Computed values

* amorphous Ga-Zn oxide (Ga:Zn = 2:1), O atom (bonded to 2 Ga and 1 Zn at 1.83 to 1.90 Å), defect-free, quenched sample 4: r2SCAN (remark: such values missed their lab check; a learned potential made the glass) C_Q(¹⁷O) 4.87 MHz, quadrupole asymmetry parameter η 0.27
* amorphous In-Ga mixed oxide with a molar In-to-Ga ratio of 1:1, O atom (bonded to 3 In and 1 Ga; 3.74 Å from the defect) at an O vacancy (charge +2; the missing O was bonded to 3 In; nearest metals In at 2.7 Å, In at 2.7 Å, Ga at 2.8 Å, In at 2.9 Å and In at 3.2 Å): HSE06 on r²SCAN geometries (remark: such values missed their lab check; a learned potential made the glass) C_Q(¹⁷O) 2.23 MHz
* amorphous In-Ga-Zn oxide (In:Ga:Zn = 3:2:1), O atom (bonded to 4 In at 2.15 to 2.56 Å), defect-free, quenched sample 3: r2SCAN (remark: such values missed their lab check; a learned potential made the glass) C_Q(¹⁷O) 3.61 MHz, quadrupole asymmetry parameter η 0.32
* In-Ga-Zn oxide (amorphous, 2:1:3 metal atomic ratio), O atom (bonded to 2 In, 1 Ga and 1 Zn at 1.88 to 2.37 Å), quenched, defect-free, sample ID 3: r2SCAN (remark: such values missed their lab check; a learned potential made the glass) C_Q(¹⁷O) 1.39 MHz, quadrupole asymmetry parameter η 0.05
* In-Ga-Zn oxide (amorphous, 2:1:2 metal atomic ratio), O atom (bonded to 2 In, 1 Ga and 1 Zn at 1.90 to 2.39 Å), quenched, defect-free, sample ID 5: r2SCAN (remark: such values missed their lab check; a learned potential made the glass) C_Q(¹⁷O) -2.98 MHz, quadrupole asymmetry parameter η 0.82
* amorphous In-Ga mixed oxide with a molar In-to-Ga ratio of 1:5, O atom (bonded to 3 Ga; 2.43 Å from the defect) at an O vacancy with one H 3.2 Å away (charge -1; as H on metal; the missing O was bonded to 3 Ga; the metals nearest to the vacant site are Ga at 1.6 Å, In at 1.8 Å, Ga at 2.1 Å, Ga at 3.1 Å and Ga at 3.4 Å): HSE06 on r²SCAN geometries (remark: such values missed their lab check; a learned potential made the glass; metals trap two of the electrons, and in HSE06 such forms are almost never as stable as charge +1) C_Q(¹⁷O) 6.66 MHz
* amorphous In-Ga-Zn oxide (In:Ga:Zn = 10:1:1), O atom (bonded to 4 In at 2.03 to 2.48 Å), defect-free, quenched sample 6: r2SCAN (remark: such values missed their lab check; a learned potential made the glass) C_Q(¹⁷O) 2.17 MHz, quadrupole asymmetry parameter η 0.39
* In-Ga-Zn oxide (amorphous, 2:1:1 metal atomic ratio), O atom (bonded to 2 In, 1 Ga and 1 Zn; 3.45 Å from the defect) at an O vacancy with one H 2.6 Å away (charge -1; as H on metal; the missing O was bonded to 2 In and 2 Zn; the metals nearest to the vacant site are Zn at 1.6 Å, In at 1.9 Å, In at 2.1 Å, Zn at 2.5 Å and Zn at 3.5 Å): r2SCAN (remark: such values missed their lab check; a learned potential made the glass; metals trap two of the electrons, and in HSE06 such forms are almost never as stable as charge +1) C_Q(¹⁷O) 1.42 MHz, quadrupole asymmetry parameter η 0.88